DFT results

Q: What does HSE06 give for BaSe3Zr (Pnma)?
A: The theoretical band gap is 0.96 eV.

Measurements on SrRuO3 (phase not stated) find a band gap of 0 eV (metallic, no gap).
Task: estimate the HSE06 result for SrRuO3 (P63/mmc).
Answer: theoretical band gap 0.53 eV

Task: estimate the r²SCAN result for AuCoY3 (C2/m).
Answer: theoretical band gap 0.00 eV

Task: estimate the HSE06 result for BiBr6KMn (P-31c).
Answer: theoretical band gap 4.31 eV

Q: What does HSE06 give for Ca2ScGaS5 (Cmc21)?
A: The theoretical band gap is 2.77 eV.

Q: What does HSE06 give for DyK3O6Tb2 (C2/m) (remark: 4f levels left out)?
A: The theoretical band gap is 5.49 eV.

Q: What does r2SCAN+rVV10 give for Cl8Cu2PdTl (P-1)?
A: The theoretical band gap is 0.33 eV.

Task: estimate the r²SCAN result for C2Sb3Sc6 (I4/mmm).
Answer: theoretical band gap 0.00 eV

Q: What does HSE06 give for NiRh2Se4 (C2/m)?
A: The theoretical band gap is 0.11 eV.

Q: What does r²SCAN give for Zr2Cd (I4/mmm)?
A: The theoretical band gap is 0.00 eV.

Task: estimate the r²SCAN result for HfPt2Cu (I4/mmm).
Answer: theoretical band gap 0.00 eV

Task: estimate the HSE06 result for ordered Cs1.5Rb0.5NpTe3 (C2/m).
Answer: theoretical band gap 1.00 eV